| formula | space group | method | magnetic moment per atom [Bohr magnetons per atom] |
|---|---|---|---|
| rhombohedral TiCoAl2 | R-3m | r²SCAN | 0.5 |